First-principles data

1. amorphous Si71Al29 oxynitride with 5% N: r2SCAN (remark: a learned potential made the glass) εs 4.957
2. Ti0.72Ba0.28O1.72 glass: r2SCAN (remark: a learned potential made the glass) εs 23.521
3. As28Ge17Se55 glass: r2SCAN (remark: a learned potential made the glass) εs 10.280
4. Zn0.44Ga0.28Sn0.28O1.42 glass: r2SCAN (remark: a learned potential made the glass) εs 13.937
5. amorphous Ta51Ti28Al16Nb5 oxide: r2SCAN (remark: a learned potential made the glass) εs 18.522
6. Ta0.64Ge0.36O2.32 glass: r2SCAN (remark: a learned potential made the glass) εs 13.071
7. Si0.4Y0.32B0.28O1.7 glass: r2SCAN (remark: a learned potential made the glass) εs 7.902
8. Ge22In14Te64 glass: r2SCAN (remark: a learned potential made the glass) εs 27.011
9. amorphous As19Se47Te34: r2SCAN+rVV10 (remark: a learned potential made the glass) ε(0) 23.6
10. amorphous Si86B14 oxynitride with 79% N: r2SCAN (remark: a learned potential made the glass) εs 7.427
11. amorphous Hf62Ta20La18 oxide: r2SCAN (remark: a learned potential made the glass) εs 20.870
12. Hf0.54Si0.29La0.17O1.915 glass: r2SCAN (remark: a learned potential made the glass) εs 15.238